Q: What does LC-ωPBE-D3(BJ)/SMD//B3LYP-D4 with no outer waters give for the aqueous-phase ligand exchange between [As(OH)3] and C2H4O2 yielding [As(C2H3O2)(OH)2] + H2O (ligand, in any protonation state: acetate) (remark: not checked against measurements, and ωB97M-V/SMD's mean absolute error on binding constants is 8.1 log units)?
A: The log K at 25 °C is -3.0.

Task: estimate the ωB97M-V/SMD//B3LYP-D4 with no outer waters result for the aqueous-phase ligand exchange between [As(OH)3] and C3H4O4 yielding [As(C3H3O4)(OH)2] + H2O (ligand, in any protonation state: malonate) (remark: not checked against measurements, and ωB97M-V/SMD's mean absolute error on binding constants is 8.1 log units).
Answer: log K at 25 °C -1.5 and ΔG° of reaction at 25 °C 8.6 kJ/mol

Q: What does PBE0-D3(BJ)/SMD//B3LYP-D4 with 12 explicit outer waters give for the aqueous conversion of [NbO(OH)3(H2O)2] and C2H4O2 into [NbO(C2H3O2)(OH)2(H2O)] with elimination of 2 H2O (ligand, in any protonation state: acetate) (remark: not checked against measurements, and ωB97M-V/SMD's mean absolute error on binding constants is 1.8 log units)?
A: The log K at 25 °C is 1.5.

Q: What does ωB97M-V/SMD//B3LYP-D4 with no outer waters give for the aqueous conversion of [WO2(OH)2(H2O)2] and C2H6O2 into [WO2(C2H5O2)(OH)(H2O)] with elimination of 2 H2O (ligand, in any protonation state: ethylene glycol) (remark: not checked against measurements, and ωB97M-V/SMD's mean absolute error on binding constants is 8.1 log units)?
A: The log K at 25 °C is 3.2 and the ΔG° of reaction at 25 °C is -18.1 kJ/mol.